Computed values

CO2 [Pnma] by LDA → lowest ω_opt(Γ) (< 0 if imaginary) 58.28 1/cm
Ag3 Ni5 [Pmm2] by EAM (force field) → lowest ω_opt(Γ) (< 0 if imaginary) 47.58 1/cm